Crystal	Symmetry	Case	Functional	Remark	top zone-centre optical mode [cm⁻¹]
Na2CaSnSTe3	Cm	+1% biaxial strain in the (100) plane	PBEsol	without LO-TO splitting	311
V2In	I4/mmm	-	LDA	without LO-TO splitting	290
Ba3MgO	Pm-3m	under biaxial strain of +2% in the (001) plane, other dimensions fixed	SevenNet-0 (machine-learned potential)	without LO-TO splitting	135
Pb2Hg4Se3S3	P1	+3% biaxial strain in the (001) plane, other dimensions held	r2SCAN	without LO-TO splitting	251
Mg2Au3Zn3	Amm2	-	PBEsol	without LO-TO splitting	300
Sr3InO	Pm-3m	-2% equibiaxial strain in (001)	r2SCAN	without LO-TO splitting	257
Cu2TeBr6	R-3	-2.4% uniaxial strain along [1-100]	rVV10	without LO-TO splitting	201
SnCl2	C2/m	+1.2% equibiaxial strain in (100)	LDA	without LO-TO splitting	237